Simulation summary

* clean molybdenum (110) surface, bis(ethylbenzene)molybdenum adsorbed, 1.12 nm² periodic slab, gas held at 10 Pa: transition-state theory on r2SCAN+rVV10 (remark: a structure isn't fully relaxed; crowded by its periodic images; the adsorbed molecule has a nearly broken bond) log10 of the equilibrium site occupancy (fraction of sites) by the intact molecule at 250 °C, neglecting reactions 0.0
* amorphous Al$_2$O$_3$ film surface with an areal OH density of 7.2/nm², bis(cyclopentadienyl)dihydridomolybdenum adsorbed on a full inhibitor layer of acetic acid (bound by AcOH + OH* → C2H3O2* + H2O; 5.4 per nm²), 1.11 nm² periodic slab, gas held at 10 Pa: transition-state theory on ωB97M-V//r2SCAN+rVV10 (remark: not checked against measurements; one patch of a glass that a learned potential made; the reference layer relaxed to a lower form; the slab has a lower form; with estimated vibrations) log10 of the equilibrium site occupancy (fraction of sites) by the intact molecule at 250 °C, neglecting reactions -6.8
* amorphous HfO$_2$ film surface with an areal OH density of 6.7/nm², HfI4 adsorbed on a full inhibitor layer of (dimethylamino)trimethylsilane (bound by SiMe3(NMe2) + H* → SiC3H9* + C2H7N; 2.5 per nm²), less one molecule per cell,, 1.19 nm² periodic slab, gas held at 10 Pa: transition-state theory on rev-vdW-DF2//r2SCAN+rVV10 (remark: not checked against measurements; it binds more strongly between the inhibitors; one patch of a glass that a learned potential made; with estimated vibrations) log10 of the equilibrium site occupancy (fraction of sites) by the intact molecule at 250 °C, neglecting reactions -6.7
* clean tungsten (110) surface, tetrakis(dimethylamido)hafnium adsorbed on a full inhibitor layer of 1,2-ethanedithiol (bound by ethanedithiol → C2H4* + 2 S* + H2; 2.0 per nm²), 1.48 nm² periodic slab, gas held at 10 Pa: transition-state theory on optB88-vdW//r2SCAN+rVV10 (remark: not checked against measurements; the inhibitors move aside, over an unknown barrier; with estimated vibrations) log10 of the equilibrium site occupancy (fraction of sites) by the intact molecule at 250 °C, neglecting reactions -8.2
* H/O/TiN(111) with a full O layer on the next-layer N sites and an H:O ratio of 1:3, H sitting on O, butanethiol adsorbed, 0.93 nm² periodic slab, gas held at 10 Pa: transition-state theory on optB88-vdW//r2SCAN+rVV10 (remark: not checked against measurements) log10 of the equilibrium site occupancy (fraction of sites) by the intact molecule at 250 °C, neglecting reactions -5.0
* amorphous SiO2 with 4.1 OH per nm², Hf(NO3)4 adsorbed on a full inhibitor layer of (dimethylamino)trimethylsilane (bound by SiMe3(NMe2) + H* → SiC3H9* + C2H7N; 2.8 per nm²), 1.45 nm² cell, gas at 10 Pa: transition-state theory on r2SCAN+rVV10 (remark: not checked against measurements; one patch of a glass that a learned potential made; the slab has a lower form; with estimated vibrations) log10 of the equilibrium site occupancy (fraction of sites) by the intact molecule at 250 °C, neglecting reactions -7.7
* β-Si3N4(0001) with 6.0 OH and 6.0 NH per nm², tricarbonyl(trimethylenemethane)ruthenium adsorbed on a full inhibitor layer of (dimethylamino)trimethylsilane (bound by SiMe3(NMe2) + H* → SiC3H9* + C2H7N; 2.0 per nm²), less one molecule per cell,, 1.50 nm² cell, gas at 10 Pa: transition-state theory on ωB97M-V//r2SCAN+rVV10 (remark: not checked against measurements; the slab has a lower form; with estimated vibrations) log10 of the equilibrium site occupancy (fraction of sites) by the intact molecule at 250 °C, neglecting reactions -7.1
* clean ruthenium (0001) surface, HfCl4 adsorbed on a full inhibitor layer of butanethiol (bound by BuSH → C4H9S* + ½ H2; 5.7 per nm²), less one molecule per cell,, 1.57 nm² periodic slab, gas held at 10 Pa: transition-state theory on rev-vdW-DF2//r2SCAN+rVV10 (remark: not checked against measurements; with estimated vibrations) log10 of the equilibrium site occupancy (fraction of sites) by the intact molecule at 250 °C, neglecting reactions -9.9
* clean copper (111) surface, tricarbonyl(trimethylenemethane)ruthenium adsorbed on a full inhibitor layer of 1,3-dimethylimidazol-2-ylidene (bound by IMe → C5H7N2* + ½ H2; 3.4 per nm²), 1.48 nm² periodic slab, gas held at 10 Pa: transition-state theory on rev-vdW-DF2//r2SCAN+rVV10 (remark: not checked against measurements; with estimated vibrations) log10 of the equilibrium site occupancy (fraction of sites) by the intact molecule at 250 °C, neglecting reactions -10.9
* amorphous TiO2 with 4.1 OH per nm², bis(cyclopentadienyl)ruthenium adsorbed, 1.46 nm² cell, gas at 10 Pa: transition-state theory on HSE06-D3(BJ)//r2SCAN+rVV10 (remark: not checked against measurements; one patch of a glass that a learned potential made) log10 of the equilibrium site occupancy (fraction of sites) by the intact molecule at 250 °C, neglecting reactions -1.5
* Cu$_2$O(100) with 5.6 bridging OH per 100 Å² (model for the native oxide on copper), tricarbonyl(trimethylenemethane)ruthenium adsorbed on a full inhibitor layer of aniline (bound by aniline + OH* → C6H6N* + H2O; 4.2 per nm²), less one molecule per cell,, 1.43 nm² periodic slab, gas held at 10 Pa: transition-state theory on optB88-vdW//r2SCAN+rVV10 (remark: not checked against measurements; with estimated vibrations) log10 of the equilibrium site occupancy (fraction of sites) by the intact molecule at 250 °C, neglecting reactions -6.4
* amorphous Ta2O5 with 4.7 OH per nm², tetrakis(dimethylamido)molybdenum adsorbed, 1.27 nm² cell, gas at 10 Pa: transition-state theory on ωB97M-V//r2SCAN+rVV10 (remark: not checked against measurements; one patch of a glass that a learned potential made; the slab has a lower form) log10 of the equilibrium site occupancy (fraction of sites) by the intact molecule at 250 °C, neglecting reactions -5.9
* clean cobalt (0001) surface, MoCl5 adsorbed on a full inhibitor layer of acetic acid (bound by AcOH → C2H3O2* + ½ H2; 6.8 per nm²), less one molecule per cell,, 1.47 nm² periodic slab, gas held at 10 Pa: transition-state theory on optB88-vdW//r2SCAN+rVV10 (remark: not checked against measurements; it binds more strongly between the inhibitors; the adsorbed precursor is ionized, so this holds only at about one per cell; with estimated vibrations) log10 of the equilibrium site occupancy (fraction of sites) by the intact molecule at 400 °C, neglecting reactions -1.0
* clean Ge(100)-p(2×2) with buckled dimers, BCl3 adsorbed, 1.28 nm² periodic slab, gas held at 10 Pa: transition-state theory on rev-vdW-DF2//r2SCAN+rVV10 (remark: this method missed its lab check on desorption; the adsorbed molecule has a nearly broken bond) log10 of the equilibrium site occupancy (fraction of sites) by the intact molecule at 250 °C, neglecting reactions -4.8
* native oxide of molybdenum, modeled as amorphous MoO$_3$ with 4.1 OH per nm², RuO4 adsorbed, 1.46 nm² periodic slab, gas held at 10 Pa: transition-state theory on optB88-vdW//r2SCAN+rVV10 (remark: not checked against measurements; one patch of a glass that a learned potential made) log10 of the equilibrium site occupancy (fraction of sites) by the intact molecule at 250 °C, neglecting reactions -7.2
* pristine C54-TiSi$_2$(001), acetylacetone (enol) adsorbed, 1.57 nm² periodic slab, gas held at 10 Pa: transition-state theory on r2SCAN+rVV10 (remark: not checked against measurements; the slab has a lower form) log10 of the equilibrium site occupancy (fraction of sites) by the intact molecule at 250 °C, neglecting reactions 0.0